Calculated properties

WTe₂Cl₄ (Cm), NSP calculation | r2SCAN+D4 | heat of formation: -0.6 eV per atom
Tl₃NiO₆ (Cmc2₁) | r2SCAN+U | heat of formation: -0.8 eV per atom
MnAs₂O₆ (P4₂/mnm) | r2SCAN+U | heat of formation: -1.4 eV per atom
ThHfBr₈ (C2) | r2SCAN+rVV10 | heat of formation: -1.7 eV per atom
NaMg₃CrO₅ (C2/m) | r2SCAN+U | heat of formation: -2.7 eV per atom
RbAgNd₂Se₄ (Cmcm) | PBE | heat of formation: -1.5 eV per atom
wurtz-stannite Cu₂MnSiS₄ | r2SCAN+rVV10 | heat of formation: -0.7 eV per atom
LuCo₂P (Cmcm) | PBE | heat of formation: -0.8 eV per atom
Cs₂NbVBr₆ (P-3m1) | r2SCAN+U | heat of formation: -1.5 eV per atom
LaPt4B4 (P42/n) | r2SCAN | heat of formation: -0.6 eV per atom
RbCu3O4 (Cmmm) | r2SCAN+rVV10 | heat of formation: -0.9 eV per atom
KCuThS₃ (Cmcm) | r2SCAN+rVV10 | heat of formation: -1.7 eV per atom
La₃MgBi₅ (P6₃/mcm) | r2SCAN | heat of formation: -0.9 eV per atom
ReP₂O₇ (Pa-3) | r2SCAN | heat of formation: -2.0 eV per atom
NaInF₄ (P1) | r2SCAN | heat of formation: -2.9 eV per atom
Y₃Ni₂ (Cmmm), NSP calculation | r2SCAN | heat of formation: -0.3 eV per atom
GdAu₄Zn₂ (I4/mmm) | r2SCAN | heat of formation: -0.5 eV per atom
Li2MnCl4 (Imma) | r2SCAN | heat of formation: -1.9 eV per atom
Ti₄SiTe₂ (I4/mcm) | PBE | heat of formation: -0.7 eV per atom
Ca₃Pa₂Si₁₀ (R-3m) | r2SCAN | heat of formation: -0.4 eV per atom
Li3CuNbO5 (P-1) | r2SCAN | heat of formation: -2.2 eV per atom
KB₂PH₈ (Imm2) | PBE | heat of formation: -0.3 eV per atom
Li₂ZrN₂ (R-3m) | r2SCAN | heat of formation: -0.9 eV per atom
TiRuTe (F-43m) | r2SCAN | heat of formation: -0.7 eV per atom